DFT results

r²SCAN ΔSCF on HSE06 geometries gives a Si atom (bonded to 3 C at 1.90 to 1.96 Å and 1 Si at 2.52 Å; 2.2 Å from the defect's centre; 0.6 Å into the 4H-SiC from the interface) at an O vacancy with added H (charge -1; 0.8 Å into the amorphous SiO2 from the interface) in a stack of SiO2/4H-SiC(11-20) interface (remark: atoms' shifts narrowly missed their lab check; one small model of the interface; its carriers may lie in a trap of the stack's own; the passivant doesn't stay bonded at the defect; the frozen core made Si's shifts 12% too large in test molecules) a Si 2p core-level shift relative to the mean binding energy inside defect-free 4H-SiC of -0.59 eV.

HSE06 ΔSCF gives a Si atom (bonded to 1 F at 1.58 Å and 3 O at 1.60 to 1.63 Å; bonded to the added F; 1.9 Å into the amorphous SiO2 from the interface) at a regular Si-Si bond with added 2 F (charge 0; 1.1 Å into the amorphous SiO2 from the interface) in a stack of SiO2 on Si(001) (remark: atoms' shifts narrowly missed their lab check; one small model of the interface; atoms move off their sites; the frozen core made Si's shifts 12% too large in test molecules; includes this model's interface dipole) a ΔBE(Si 2p) vs. the interior mean of defect-free Si of 4.19 eV.

PBEsol ΔSCF on HSE06 geometries predicts that a Si atom (bonded to 3 O at 1.71 Å and 1 Hf at 3.13 Å; 1.3 Å from the defect's centre; 1.6 Å into the amorphous SiO2 from the Si/SiO2 interface at the channel's upper face) at an O vacancy (charge 0; 2.2 Å into the amorphous SiO2 from the SiO2/HfO2 interface nearest the channel's upper face) in a stack of (110) silicon with HfO2 over an interlayer of SiO2 (remark: atoms' shifts narrowly missed their lab check; one small model of the interface; the frozen core made Si's shifts 12% too large in test molecules) has a ΔEB(Si 2p) relative to the same atom in the defect-free system of -1.10 eV, an initial-state contribution to the Si 2p core-level shift relative to the same atom without the defect of -0.57 eV and a final-state relaxation contribution to the Si 2p BE shift vs. the same atom with no defect of -0.53 eV.

r²SCAN ΔSCF on HSE06 geometries predicts that a Si atom (bonded to 3 O at 1.61 to 1.62 Å and 1 N at 1.69 Å; bonded to the added N; 5.2 Å into the amorphous SiO2 from the other interface) at an O vacancy with added NH (charge 0; 6.3 Å into the amorphous SiO2 from the interface) in a stack of a-SiO2/a-InGaZnO4 stack (model 2) (remark: atoms' shifts narrowly missed their lab check; one small model of the interface; the frozen core made Si's shifts 12% too large in test molecules) has an EB − ⟨EB⟩ for Si 2p (average taken inside the amorphous SiO2 without the defect) of -0.41 eV.

HSE06 ΔSCF gives a Si atom (bonded to 4 O at 1.56 to 1.77 Å; 2.6 Å from the defect's centre; 3.9 Å into the amorphous SiO2 from the interface) at an O vacancy (charge +2; 4.8 Å into the amorphous SiO2 from the interface) in a stack of amorphous Al2O3 on amorphous SiO2 (remark: atoms' shifts narrowly missed their lab check; one small model of the interface; atoms move off their sites; the frozen core made Si's shifts 12% too large in test molecules) an EB − ⟨EB⟩ for Si 2p (average taken inside the amorphous SiO2 without the defect) of 1.72 eV.

PBEsol ΔSCF on HSE06 geometries predicts that a Si atom (bonded to 3 O at 1.61 to 1.67 Å and 1 Si at 2.47 Å; 1.3 Å from the defect's centre; 5.0 Å into the amorphous SiO2 from the interface) at an O vacancy (charge 0; 4.9 Å into the amorphous SiO2 from the interface) in a stack of monoclinic HfO2(001)/amorphous SiO2 stack (remark: atoms' shifts narrowly missed their lab check; one small model of the interface; the frozen core made Si's shifts 12% too large in test molecules) has an EB − ⟨EB⟩ for Si 2p (average taken inside the amorphous SiO2 without the defect) of -0.74 eV, a Si 2p binding energy shift due to initial-state effects, relative to the line averaged over the interior of the amorphous SiO2 before the defect is introduced of -0.18 eV and a final-state contribution to the Si 2p core-level shift relative to the mean line inside defect-free amorphous SiO2 of -0.56 eV.

PBEsol ΔSCF on HSE06 geometries predicts that a Si atom (bonded to 1 F at 1.68 Å, 1 O at 1.69 Å, 2 Si at 2.47 to 2.61 Å and 1 Ge at 2.47 Å; bonded to the added F; 0.1 Å into the amorphous SiO2 from the Si0.75Ge0.25/SiO2 interface at the channel's upper face) at an O vacancy with added F (charge -1; 0.6 Å into the amorphous SiO2 from the Si0.75Ge0.25/SiO2 interface at the channel's upper face) in a stack of HfO2/SiO2 on strained Si0.75Ge0.25(001) with the in-plane lattice constant of Si (remark: atoms' shifts narrowly missed their lab check; one small model of the interface; the alloy is an ordered stand-in; the frozen core made Si's shifts 12% too large in test molecules) has a ΔEB(Si 2p) relative to the same atom in the defect-free system of -0.55 eV, an initial-state contribution to the Si 2p core-level shift relative to the same atom without the defect of -0.38 eV and a final-state relaxation contribution to the Si 2p BE shift vs. the same atom with no defect of -0.17 eV.

HSE06 ΔSCF on r²SCAN geometries predicts that Te_Si–Te_Si in diamond cubic Si (Fd-3m) (charge +2, atom: Si with 3 Si at 2.33 to 2.35 Å and 1 Te at 2.58 Å, 2.6 Å from the defect) (remark: such values missed their lab check; one k-point can split like atoms by about 0.3 eV; the frozen core may make Si's shifts 10 to 20% too large) has a Si 2p BE shift vs. pristine crystal of 1.11 eV.